We ran r2SCAN on the (325̄3)-twin boundary in A3-structured Zr (remark: not checked against measurements; r2SCAN puts another bulk phase lower; a lower structure may exist; may depend on the cell's size) and found that its ideal work of separation is 3.04 J/m².
We ran r2SCAN on the Σ3 (441)/(225)[1-10] asymmetric tilt grain boundary in bcc W (remark: not checked against measurements) and found that its ideal work of separation is 5.33 J/m².
When the Σ9 (110) twist grain boundary in fcc Al is calculated with RPBE (remark: not checked against measurements; the cut leaves faces that lie above the crystal's plain ones), the ideal work of separation is 1.36 J/m².
When symmetric [11̄00] tilt GB on the (112̄5) plane in hcp Ru is calculated with r2SCAN (remark: not checked against measurements), the ideal work of separation is 4.76 J/m².